chalcopyrite CaGeN2 by r²SCAN → formation energy -0.79 eV per atom
Na7Ti16O32 (Pm) by r²SCAN → formation energy -3.06 eV per atom
clinopyroxene magnesium metagermanate (C2/c) by r²SCAN → formation energy -2.35 eV per atom; vs observed: MgGeO3 (phase not stated): formation enthalpy = -1208.3 kJ/mol (298 K)
Ti2HgN (P63/mmc) by GGA-PBEsol → formation energy -1.18 eV per atom
Cu2MoO5 (C2/m) by HSE → formation energy -1.32 eV per atom
KTaB2O6 (Pmn2_1) by r²SCAN → formation energy -2.77 eV per atom
Sr3Ga4O9 (P-1) by r²SCAN → formation energy -2.55 eV per atom
CsBiMgSe3 (P2_1/m) by r²SCAN+rVV10 → formation energy -1.09 eV per atom